Calculated properties

monoclinic ordered MoTe1.25S0.75 (Cm, No. 8) by r2SCAN+rVV10 => volume 23.5 Å³ per atom
BeZn2S3 (Imm2) by HSE06 => volume 17.9 Å³ per atom
hexagonal Ti2Ge (P63/mmc, No. 194) by PBEsol => volume 15.2 Å³ per atom
tetragonal MoTa2 (P4/mmm, No. 123) by N12 => volume 16.8 Å³ per atom